Simulation summary

Bi2Sr5OSe (P4/mmm); WC; formation enthalpy -1.74 eV per atom
CdPbSe2 (P4/mmm); r²SCAN; formation enthalpy -0.60 eV per atom
Pb2HfSrO6 (P4mm); GGA-PBEsol; formation enthalpy -2.13 eV per atom
Ga3Co4Ru (P4/mmm); r²SCAN (remark: doubtful: it includes the strain energy of another functional's geometry); formation enthalpy -0.05 eV per atom
Au2Ru3Sc6 (Immm); GGA-PBEsol; formation enthalpy -0.58 eV per atom
FeHf2Si (Amm2); r²SCAN+rVV10 (remark: doubtful: it includes the strain energy of another functional's geometry); formation enthalpy -0.46 eV per atom
Zn3HgS3Se (P3m1); PET-OMAD-S (machine-learned potential); formation enthalpy -0.61 eV per atom
Al3Ni2Nb (P4/mmm); PET-OMat-S (machine-learned potential); formation enthalpy -0.56 eV per atom
Sn2Mg4STe5 (P3m1); LDA; formation enthalpy -0.65 eV per atom
Ga2CdHf (P4/mmm); GGA-PBEsol; formation enthalpy -0.33 eV per atom
Mg4Se2STe (I-42m); r²SCAN; formation enthalpy -1.40 eV per atom
C2N2Te3 (Pnma); r²SCAN (remark: doubtful: it includes the strain energy of another functional's geometry); formation enthalpy 0.49 eV per atom
ScMo2AlIn3 (Cmmm), Cmmm order with 50% unlike pairs; HSE (remark: doubtful: it includes the strain energy of another functional's geometry); formation enthalpy -0.05 eV per atom
Pt3CuGe6 (R-3m); PET-OMat-S (machine-learned potential); formation enthalpy -0.29 eV per atom
AgIrHf (Cmcm); GGA-PBEsol; formation enthalpy -0.46 eV per atom
Co5Mn2Si (Pbam); GGA-PBEsol (remark: doubtful: it relaxed to a cell whose proportions differ from the given one's by over 8%); formation enthalpy -0.20 eV per atom
HfGeO4 (hafnium germanate) (I41/a); LDA (remark: doubtful: it includes the strain energy of another functional's geometry); formation enthalpy -3.01 eV per atom
PtSe5SF2 (P1); r²SCAN+rVV10; formation enthalpy -0.49 eV per atom
LaAsS4 (I41/a); r²SCAN; formation enthalpy -1.00 eV per atom
BePb3S4 (P-43m); LDA; formation enthalpy -0.42 eV per atom
Al4Ni2Fe (I4/mmm); r²SCAN-L; formation enthalpy -0.51 eV per atom
CaSnO3 (calcium tin oxide) (P4/mbm); HSE; formation enthalpy -2.27 eV per atom
MnCo2Ni9 (I4/mmm), I4/mmm order with 67% unlike pairs; r²SCAN; formation enthalpy -0.07 eV per atom
Fe5PtCo (R3m); MACE-MPA-0 (machine-learned potential); formation enthalpy 0.07 eV per atom
CrP2Se6 (R3); r²SCAN+rVV10; formation enthalpy -0.28 eV per atom
AuNi2Zr5 (P-4m2); GGA-PBEsol; formation enthalpy -0.22 eV per atom
HfSc2MgO6 (P-6m2); vdW-DF-cx (remark: doubtful: it includes the strain energy of another functional's geometry); formation enthalpy -3.35 eV per atom
ZrHf3CN2 (R3m); PET-OMAD-S (machine-learned potential); formation enthalpy -1.41 eV per atom
Ag2SbGaTe4 (C2); HSE; formation enthalpy -0.18 eV per atom
Al6NiIrCo4 (P4mm); GGA-PBEsol; formation enthalpy -0.67 eV per atom
Ni2VSi (P21/m); GGA-PBEsol; formation enthalpy -0.46 eV per atom
RhCoNb6 (Pm-3); r²SCAN; formation enthalpy -0.16 eV per atom